Calculated properties

SrCuGaN in P4/nmm was studied in PBEsol, where its GH equals 33.74 GPa, its Young's modulus E in the Hill approximation equals 89.34 GPa, its single-crystal elastic constant C11 equals 114.0 GPa, its single-crystal elastic constant C12 equals 61.64 GPa, its single-crystal elastic constant C13 equals 66.69 GPa and its single-crystal elastic constant C33 equals 151.5 GPa.